DFT results

formula  space group  case  functional  result
(010)-oriented As1 Ba1 Bi1 Ca1 Cd1 surface  Cmc2₁, No. 36  9.3 Å film  DFT (r2SCAN)  average nearest-neighbor distance 3.001 Å; separation of the film's two opposite outermost atomic planes 6.633 Å; shortest interatomic distance 2.882 Å
Ir6 Mo1 Rh1  P6̄m2, No. 187  neutral Rh-on-Ir antisite (site 2 of 2), 24-atom cell  hybrid DFT (HSE06)  density of states within about 0.4 eV of the Fermi energy 0.793 states/eV per atom
GaBAs2  P3m1  neutral As vacancy (next to 3 B and 1 Ga), 36-atom cell  hybrid DFT (HSE06)  calculated widest DOS gap near the Fermi level EF 0.241 eV; calculated energy gap between occupied and unoccupied states 0.000 eV
Fe6BGe2  P-62m  -  DFT (PBEsol)  bulk elastic modulus 199 GPa